[DFT-LDA] chalcopyrite-type CuN2P, -2.4% biaxial strain in (110), no Poisson relaxation: energy relative to the unstrained cell = 20.50 meV/atom, mean in-plane stress, positive in tension = -15.55 GPa
[DFT (r2SCAN)] AgLi2PS4 (space group I-42m), +2.25% [100]/[001] shear strain: energy relative to the unstrained cell = 0.603 meV/atom, shear stress = 0.430 GPa
[DFT-LDA] F6KNaTi (space group P312), biaxially strained by +2% in the (10-10) plane: energy relative to the unstrained cell = 1.244 meV/atom, mean in-plane stress, positive in tension = 0.677 GPa
[DFT-LDA] Ge2Si3Sn (space group I-4m2), under uniaxial strain of -2.4% in the [001] direction: energy relative to the unstrained cell = 3.760 meV/atom, uniaxial stress, positive in tension = -2.128 GPa
[PET-OMAD-S+D3(BJ) (machine-learned potential)] Y2Sc2AlN5 (space group R3m), -1% uniaxial strain along [1-100]: energy relative to the unstrained cell = 1.205 meV/atom, uniaxial stress, positive in tension = -3.338 GPa
[r²SCAN+rVV10+SOC] Al3As2GaSb2 (space group P3m1), +3.38% [0001]/[11-20] shear strain: energy relative to the unstrained cell = 2.659 meV/atom, shear stress = 0.975 GPa
[TM] Al3AsInP3 (space group Pmm2), biaxially strained by +1.5% in the (001) plane: energy relative to the unstrained cell = 3.280 meV/atom, mean in-plane stress, positive in tension = 1.599 GPa
[MACE-MPA-0 (machine-learned potential)] BiInO2Sc (space group I4mm), biaxially strained by +2.4% in the (001) plane: energy relative to the unstrained cell = 8.474 meV/atom, mean in-plane stress, positive in tension = 2.899 GPa
[DFT (PBEsol)] MgHgS2 (space group R-3m), +0.5% biaxial strain in the (0001) plane: energy relative to the unstrained cell = 0.256 meV/atom, mean in-plane stress, positive in tension = 0.341 GPa
[DFT (PBEsol)] ilmenite CdSnO3 (space group R-3), +1.5% uniaxial strain along [11-20]: energy relative to the unstrained cell = 1.521 meV/atom, uniaxial stress, positive in tension = 2.536 GPa
[TPSS] SiGe (space group P-3m1), +1.5% biaxial strain in the (0001) plane: energy relative to the unstrained cell = -0.687 meV/atom, mean in-plane stress, positive in tension = 2.920 GPa
[PET-MAD-S 1.6 (machine-learned potential)] Ca3W2N6 (space group I4/mmm), -2.4% biaxial strain in the (001) plane: energy relative to the unstrained cell = 17.32 meV/atom, mean in-plane stress, positive in tension = -8.540 GPa